{"compound": "Al on Ga's site with added H near the interface of amorphous Al2O3 on β-Ga2O3(-201)", "system": "at a depth of 0.5 Å inside the β-Ga2O3, measured from interface 1", "method": "r²SCAN", "remark": "one site in one model; this method missed its lab check", "O-H bond length, charge state +1 [Å]": 0.976, "ν̃_harm(O-H), charge state +1 [cm⁻¹]": 3557, "O-H stretching-mode wavenumber including anharmonicity, charge state +1 [cm⁻¹]": 3346, "harmonic O-D bond-stretching wavenumber, charge state q = +1 [cm⁻¹]": 2589, "ν_anh(O-D), charge +1 [cm⁻¹]": 2478}